DFT results

the gas-phase reaction Se(NHtBu)2 → Se(NH2)(NHtBu) + Me2C=CH2
functional: transition-state theory on ωB97M(2)//PBE0-D3(BJ)
remark: not checked against measurements
log10 of the first-order rate coefficient at the high-pressure limit, in s⁻¹, at 200 °C: -18.1
log10 of the first-order rate coefficient at the high-pressure limit, in s⁻¹, at 300 °C: -12.6
log10 of the first-order rate coefficient at the high-pressure limit, in s⁻¹, at 400 °C: -8.6

gas-phase reaction B(NEt2)3 → B(NHEt)(NEt2)2 + C2H4
functional: transition-state theory on CCSD(T)//PBE0-D3(BJ)
remark: not checked against measurements
log10 of the first-order rate coefficient at the high-pressure limit, in s⁻¹, at 200 °C: -19.0
log10 of the first-order rate coefficient at the high-pressure limit, in s⁻¹, at 300 °C: -13.3
log10 of the first-order rate coefficient at the high-pressure limit, in s⁻¹, at 400 °C: -9.2

gas-phase reaction Ga(NEtMe) → GaH + MeN=CHMe
functional: transition-state theory on CCSD(T)//PBE0-D3(BJ)
remark: not checked against measurements; the saddle lies below the separated products
log10 of the first-order rate coefficient at the high-pressure limit, in s⁻¹, at 200 °C: -1.7
log10 of the first-order rate coefficient at the high-pressure limit, in s⁻¹, at 300 °C: 1.0
log10 of the first-order rate coefficient at the high-pressure limit, in s⁻¹, at 400 °C: 2.9

gas-phase reaction SnCl3(O2CH) → SnHCl3 + CO2
functional: transition-state theory on ωB97M-V//PBE0-D3(BJ)
remark: not checked against measurements
log10 of the first-order rate coefficient at the high-pressure limit, in s⁻¹, at 200 °C: -6.7
log10 of the first-order rate coefficient at the high-pressure limit, in s⁻¹, at 300 °C: -3.2
log10 of the first-order rate coefficient at the high-pressure limit, in s⁻¹, at 400 °C: -0.7

the gas-phase reaction SnMe3(NHtBu) → SnMe3(NH2) + Me2C=CH2
functional: transition-state theory on CCSD(T)//PBE0-D3(BJ)
remark: not checked against measurements
log10 of the first-order rate coefficient at the high-pressure limit, in s⁻¹, at 200 °C: -16.6
log10 of the first-order rate coefficient at the high-pressure limit, in s⁻¹, at 300 °C: -11.3
log10 of the first-order rate coefficient at the high-pressure limit, in s⁻¹, at 400 °C: -7.7

gas-phase reaction AsH2(NHtBu) → AsH + tBuNH2
functional: transition-state theory on ωB97M-V//PBE0-D3(BJ)
remark: not checked against measurements; the products need a change of spin
log10 of the first-order rate coefficient at the high-pressure limit, in s⁻¹, at 200 °C: -7.5
log10 of the first-order rate coefficient at the high-pressure limit, in s⁻¹, at 300 °C: -3.9
log10 of the first-order rate coefficient at the high-pressure limit, in s⁻¹, at 400 °C: -1.3

the gas-phase reaction BiH2(OiPr) → BiH3 + Me2CO
functional: transition-state theory on ωB97M-V//PBE0-D3(BJ)
remark: not checked against measurements
log10 of the first-order rate coefficient at the high-pressure limit, in s⁻¹, at 200 °C: -8.6
log10 of the first-order rate coefficient at the high-pressure limit, in s⁻¹, at 300 °C: -4.8
log10 of the first-order rate coefficient at the high-pressure limit, in s⁻¹, at 400 °C: -2.1

the gas-phase reaction Ti(tBu)Cl3 → TiHCl3 + Me2C=CH2
functional: transition-state theory on ωB97M-V//PBE0-D3(BJ)
remark: not checked against measurements
log10 of the first-order rate coefficient at the high-pressure limit, in s⁻¹, at 200 °C: -2.3
log10 of the first-order rate coefficient at the high-pressure limit, in s⁻¹, at 300 °C: 0.5
log10 of the first-order rate coefficient at the high-pressure limit, in s⁻¹, at 400 °C: 2.4